Calculated properties

1. CrP2 [C2/m]: r²SCAN volume 12.5 Å³ per atom
2. CuAl2PN4 [I-42m]: r²SCAN+rVV10 volume 9.9 Å³ per atom